In2GaN3 (Cm) was studied in DFT (PBE), where its shear modulus (Hill average) equals 64.85 GPa, its Young's modulus (Hill average) equals 167.7 GPa, its Poisson's ratio (Hill average) equals 0.293, its Vickers hardness (empirical estimate) equals 9.793 GPa, its longitudinal speed of sound in a polycrystal equals 5.829 km/s and its transverse speed of sound in a polycrystal equals 3.157 km/s.

a GeSi2(010) slab (Imma) (11.7 Å film, hydrogen-capped) was studied in DFT (PBEsol), where its ionization energy equals 4.4 eV.

a Nb2AlC MAX phase(10-10) slab (5.4 Å film) was studied in r2SCAN meta-GGA, where its work function equals 4.4 eV.

Within DFT (PBE), a beta-Co(001) slab (5.2 Å film) is found to have a work function of 4.7 eV. Measurements on Co (fcc, Fm-3m) find a work function of 5 eV.